First-principles data

With HSE06, we obtain for MoPd3 in R-3m (remark: without LO-TO splitting) a highest optical phonon frequency at Γ of 247 1/cm. Calculations on SnGeSTe in Pm with PBEsol (remark: without LO-TO splitting) yield a highest optical phonon frequency at Γ of 218 1/cm. With r2SCAN, we obtain for InRh$_{2}$Co in Fm$\bar{3}$m (remark: without LO-TO splitting) a highest optical phonon frequency at Γ of 212 1/cm. With PBEsol, we obtain for Cd$_{2}$CaSr in Fm$\bar{3}$m (in the unit cell of SrCaAg$_{2}$) (remark: without LO-TO splitting) a highest optical phonon frequency at Γ of 175 1/cm. Calculations on layered NbLiO$_{2}$ ([11$\bar{2}$0] axis strained by +3%, remaining dimensions unchanged) with PBEsol (remark: without LO-TO splitting) yield a highest optical phonon frequency at Γ of 684 1/cm. Calculations on Pb$_{4}$Se$_{2}$STe in Cm ([001] axis strained by +2%, remaining dimensions unchanged) with HSE06 (remark: without LO-TO splitting) yield a highest optical phonon frequency at Γ of 171 1/cm. Calculations on SnTeHBr in R3m with HSE06+D3(BJ) (remark: without LO-TO splitting) yield a highest optical phonon frequency at Γ of 866 1/cm. Calculations on LiRu2Si in Fm-3m with HISS (remark: without LO-TO splitting) yield a highest optical phonon frequency at Γ of 531 1/cm. With r2SCAN, we obtain for AgNa$_{2}$AsO$_{4}$ in I$\bar{4}$ (remark: without LO-TO splitting) a highest optical phonon frequency at Γ of 783 1/cm. Calculations on InAl2BN4 in P-42m (+1.2% uniaxial strain along [001]) with PBEsol (remark: without LO-TO splitting) yield a highest optical phonon frequency at Γ of 730 1/cm. Calculations on BaFeSO6 in P312 with r2SCAN (remark: without LO-TO splitting) yield a highest optical phonon frequency at Γ of 790 1/cm. With r2SCAN, we obtain for PtMn$_{2}$Ge in P4/mmm ([100] axis strained by -3.6%, remaining dimensions unchanged) (remark: without LO-TO splitting) a highest optical phonon frequency at Γ of 269 1/cm. Calculations on SnZr$_{2}$ in I4/mmm with PET-OMat-S (machine-learned potential) (remark: without LO-TO splitting) yield a highest optical phonon frequency at Γ of 188 1/cm. Calculations on MoTaS$_{3}$Te in P3m1 with r2SCAN+D3(BJ) (remark: without LO-TO splitting) yield a highest optical phonon frequency at Γ of 444 1/cm. With rVV10, we obtain for Sn$_{2}$S$_{3}$Se in P$\bar{1}$ ((100)-plane biaxial strain: +1.6%) (remark: without LO-TO splitting) a highest optical phonon frequency at Γ of 290 1/cm. With r2SCAN+rVV10, we obtain for SnMgSe2 in P63mc (+1.6% uniaxial strain along [1-100]) (remark: without LO-TO splitting) a highest optical phonon frequency at Γ of 305 1/cm.